formula; space group; system; theory; remark; surface formation energy [J/m^2]
B₆Fe₅; Cmmm, #65; (010) surface, a half layer of Fe termination above B; DFT-r2SCAN; -; 2.19
O₃Sn₂; C2/m, #12; (20-1) surface, Sn termination above O; r2SCAN+rVV10; -; 0.19
Se₂Sn; R-3m, #166; (10-17) surface, Se termination above Sn; r2SCAN+rVV10; -; 0.34
Ba₃GdInS₆; R-3c, #167; (10-11) surface, a half layer of In termination above S; r2SCAN+rVV10; -; 0.95
AlF₄Rb; P4/mbm, #127; (101) surface, a half layer of F termination above a half layer of F, RbAl, 2 F, 2 F and RbAl; DFT-r2SCAN; -; 0.57
Co₃Ga₂Mn; Cmmm, #65; (110) surface, a half layer of Mn termination above Co; DFT-r2SCAN; -; 2.20
B₃F₁₂Sr; P6₃/m, #176; (10-11) surface, a half layer of F termination above F (out of BF), F (out of BF), B (out of BF), F, B (out of BF), a half layer of F and 3 F; DFT-r2SCAN; The work function lies outside the usual range, so it may be wrong; 0.11
GdNi3; R-3m; (0001) surface, ending in half a plane of Ni over Gd; DFT-r2SCAN; -; 1.55
CF₂Ho₂; P-3m1, #164; (0001) surface, F termination above Ho; DFT-r2SCAN; -; 0.38
As₂BaIn₂; P2/m, #10; (10-1) surface, In termination above In and In; r2SCAN+rVV10; -; 0.97
GaZr₅; Cmmm, #65; (110) surface, a half layer of Zr termination above Zr and Zr; DFT-r2SCAN; -; 1.85
ordered ZnSnSb₁.₅As₀.₅; C2, #5; (001) surface, a half layer of Sb termination above Zn; r2SCAN+rVV10; -; 0.67
SrCu(OH)4·H2O; P2/c; (100) surface, ending in half a plane of O over H and H; DFT-r2SCAN; -; 0.26
Mg3VO4; Cmmm; (201) surface, ending in Mg3VO4 over Mg3VO4; r2SCAN+U; -; 1.18
B2 RhAl; Pm-3m; (100) surface, ending in half a plane of Al over Rh; DFT-r2SCAN; -; 2.48
PtSSb; P2₁3, #198; (110) surface, S termination above Pt₂SbS; DFT-r2SCAN; -; 0.65
F₆FeSn; P-1, #2; (110) surface, F termination above 2 F; r2SCAN+U; -; 0.40
Na2S2O6·2H2O; Pnma; (011) surface, ending in O over O and Na; DFT-r2SCAN; -; 0.30
Bi₁₂O₂₀Sn; I23, #197; (110) surface, a half layer of Bi termination above 3 O; DFT-r2SCAN; -; 0.56
2H-MoSe₂; -; (0001) surface, Se termination above Mo; r2SCAN+rVV10; -; 0.18
O₄WZn₂; C2/c, #15; (24-1) surface, a half layer of O termination above Zn, ZnWO₂, a half layer of O and 2 O; r2SCAN+U; -; 0.40
Ni2CuAl3; P4/mmm; (100) surface, ending in half a plane of Ni2Cu over 3 Al; DFT-r2SCAN; -; 2.26
Rb2SnTe5; I4/mcm; (110) surface, ending in half a plane of Rb over Te; r2SCAN+rVV10; -; 0.33
Sb₄Ta₅; I4/m, #87; (310) surface, Sb (out of TaSb) termination above Ta, Sb, Ta (out of TaSb) and Ta; DFT-r2SCAN; -; 1.04